DFT results

Tl2S3 [No. 36] | HSE06 hybrid DFT | computed smallest direct band-gap energy E_g,dir: 1.31 eV